DFT results

Calculations on an orthorhombic gallium vanadate(110) slab (No. 63) (9.2 Å film) with HSE03 yield a computed band gap of 1.5 eV.

With r2SCAN+D3(BJ), we obtain for orthorhombic Ca2 S4 Sn1 (No. 55) a V/N of 22 Å³ per atom.

With optPBE-vdW, we obtain for a neutral Al vacancy (site 1 of 2) in Co4GaAl3 (Pmmm) (32-atom cell) a D(E) averaged from about 0.4 eV below to about 0.4 eV above EF of 0.459 states/eV per atom.

Calculations on a slab cut parallel to the (10-10) plane of Co1 Ge1 Ti1 (about 10 Å thick (on the ordered crystal's own axes), with Ni for the outermost Co) with DFT (r2SCAN) yield an electron work function of 4.9 eV.

With DFT (r2SCAN), we obtain for tetragonal silver(II) sulfate (No. 82) a formation energy from the elements of -1.0 eV atom⁻¹.

With DFT (r2SCAN), we obtain for a neutral Al-site vacancy (VAl) in tetragonal Al1 Ca1 Ge1 Pt2 (No. 129) (30-atom cell) a D(E) averaged from about 0.4 eV below to about 0.4 eV above EF of 0.493 states/eV per atom.

Calculations on a tetragonal As1 Cu1 Hf1 Si1(100) slab (No. 129) (3.6 Å film) with DFT (r2SCAN) yield an electron work function of 4.8 eV.

Calculations on a neutral N interstitial in CaPtP (P213) (24-atom cell, from the pure elements) with MACE-MPA-0 (machine-learned potential) yield an energy of formation of 0.0 eV.

Calculations on a neutral C-site vacancy (VC) in monoclinic C2 Hf8 N3 (No. 12) (26-atom cell) with DFT (PBEsol) yield a D(E) averaged from about 0.4 eV below to about 0.4 eV above EF of 0.481 states/eV per atom.

Calculations on tetragonal B2 Fe2 Gd1 (No. 139) with rev-vdW-DF2+U+SOC yield a D(E) averaged from about 0.2 eV below to about 0.2 eV above EF of 0.824 states/eV per atom, a largest on-site spin moment of 6.863 Bohr magnetons and a largest absolute orbital contribution to an atom's magnetic moment of 0.028 Bohr magnetons.

With DFT-LDA, we obtain for Zr3MoSi2 (Pmc21) a D(E) averaged from about 0.4 eV below to about 0.4 eV above EF of 0.738 states/eV per atom.

Calculations on a substitutional Na impurity at the Zr site (NaZr) (8-fold site) in tetragonal Ge1 O8 Zr3 (No. 121) (1 in 6) with PBEsol+SOC yield a cell spin magnetic moment of 2.999 Bohr magnetons, a largest on-site spin moment of 0.466 Bohr magnetons and a largest absolute orbital contribution to an atom's magnetic moment of 0.003 Bohr magnetons.

Calculations on a monoclinic Mo3 Ti4(010) slab (No. 8) (6.3 Å film) with optPBE-vdW (remark: doubtful: it includes the strain energy of another functional's geometry) yield a surface energy σ of 2.5 J/m^2.

Calculations on a sheet of GeSbSe (C2/m) (2 layers) with PBEsol+D3(BJ) yield a valence band maximum below the vacuum level of 4.5 eV.

Calculations on a tetragonal Al1 Cu1 Ir1 Ru1(110) slab (No. 99) (4.0 Å film) with HISS+SOC yield a computed band gap of 0.0 eV.

With hybrid DFT (HSE06), we obtain for the (11-20) surface of BaSrPdGa (R3m) (4.4 Å film) (remark: doubtful: it includes the strain energy of another functional's geometry) a surface energy σ of 0.5 J/m^2.